Simulation summary

Formula, System, Method, Remark, Stable charge across the gap of β-Ga2O3 [e]
F-decorated V_O near the interface between amorphous Al2O3 and the (-201) face of β-Ga2O3, 0.7 Å into the amorphous Al2O3 from interface 2, DFT-r2SCAN, one site in one model; shallow levels aren't counted, 1